PET-MAD-S 1.6 (machine-learned potential) run on In₄GaAs₄Sb (R3m) finished: average volume per atom = 28.5 Å^3/atom
WC run on IrPdNi₂Ge₂ (P4mm) finished: theoretical electronic band gap = 0.00 eV
evGW@r2SCAN run on luzonite-type InGa₃As₄ finished: theoretical electronic band gap = 1.06 eV [expt.: In0.25Ga0.75As (alloy, F-43m): band gap 1.18 eV (film, strained on GaAs, optical measurement)]
PET-OMAD-S (machine-learned potential) run on LaTiTaO₆ (P3̄1c), +1% biaxial strain in the (0001) plane finished: average volume per atom = 13.5 Å^3/atom
LDA run on Sn₂O₃ (C2/m), +1% biaxial strain in the (001) plane finished: ΔE vs. the undeformed cell = 1.275 meV/atom, average in-plane stress (tensile positive) = 1.380 GPa
HSE06 run on FrAu3S2 (P-3m1) finished: theoretical minimum vertical band gap = 3.224 eV
HSE06 run on SrCaAs₂ (P6̄m2) finished: average volume per atom = 28.8 Å^3/atom
LDA run on Al4PAs2Sb (P-42m) (remark: without LO-TO splitting) finished: ω_max(Γ) = 394 1/cm
PBEsol run on Pb4CdS3Se2 (I4mm), +2.25% biaxial strain in the (110) plane finished: theoretical minimum vertical band gap = 0.510 eV
r2SCAN run on Fe₂AlGe (Fm3̄m) finished: theoretical electronic band gap = 0.00 eV
r2SCAN+SOC run on HgSnSe (Cmme) finished: density of states N(E) averaged over approximately EF ± 0.2 eV = 0.126 states/eV per atom
r2SCAN run on RbScTe₂ (R3̄m), -1% uniaxial strain along [1-100] finished: average transverse strain = 0.261 %